Calculated properties

Compound & Symmetry & Case & Functional & Remark & Result \\
\hline
wurtzite-stannite Cu₂HgSiS₄ & - & Sn_Cu, 1 of 8 replaced & r2SCAN & - & lattice constant a 7.740 Å; lattice constant b 6.588 Å; lattice constant c 6.317 Å; mean distance from the doped site to its 4 nearest neighbours 2.724 Å; change in volume per atom 4.720 % \\
MoAlB4 & Immm & S substituting for B, 1 in 16 & HSE06 & - & substitution energy 4.08 eV \\
KRhTe₂ & P3̄m1 & (101̄0) slab, t_film = 10.6 Å & r2SCAN & - & surface energy 0.43 J/m2 \\
NbSn3S8 & P2/m & - & r2SCAN & - & density of states within about 0.4 eV of the Fermi level 0.197 states/eV per atom \\
W3VS4Se4 & Cm & - & r2SCAN+D3(BJ) & - & density of states within about 0.4 eV of the Fermi level 0.287 states/eV per atom \\
dimagnesium silicate (Mg₂SiO₄) & Cmc2₁ & Ir_Mg (4-fold site), 1 of 12 replaced & LDA & - & net spin moment of the cell 1 μB; largest spin moment on one atom 0.702 μB \\
NiPt & I4₁/amd & (001) slab, t_film = 9.5 Å & HSE06 & doubtful & work function 5.24 eV \\
BaCdBiF & P4/nmm & (100) slab, t_film = 6.9 Å & r2SCAN & - & electron affinity 2.51 eV \\